{"formula": "polar orthorhombic (Pca21) HfO2", "case": "clamped to the polar phase's (001) plane at -1% biaxial strain, in its own lowest orientation", "xc": "LDA", "remark": "not checked against measurements", "energy relative to the polar Pca21 film [meV per formula unit]": 0.0}